Calculated properties

Calculations on gaseous Ti(OMe)4(AsH3)⁺ (doublet, in loosely held pieces, cation of: (arsine)tetramethoxotitanium) with ωB97X-D3(BJ) yield a shortest Ti–O interatomic distance of 1.744 Å and a Ti-As internuclear distance of 4.595 Å.